DFT results

compound & symmetry & functional & remark & energy of mixing from LaRh2Zn3 and LaRh2In3 in the P6/mmm structure [meV/atom] \\
\hline
In$_{5}$La$_{2}$Rh$_{4}$Zn & Cmmm & PBEsol & doubtful: the cell and its end members may not have kept one structure & 4.271 \\